| Crystal | Space group | Theory | Result |
|---|---|---|---|
| AgCuCr2SbS6 | C2 | LDA | largest on-site spin moment 2.599 Bohr magnetons; hole effective mass (harmonic mean over directions) 0.715 mₑ |
| Y6Ag4AlGa | I4/mmm | r²SCAN | electronic DOS in a window of about ±0.4 eV centered on the Fermi energy 0.630 states/eV per atom; Y3Ag2Al–Y3Ag2Ga mixing energy (P4/mmm endmembers as reference) 3.346 meV/atom |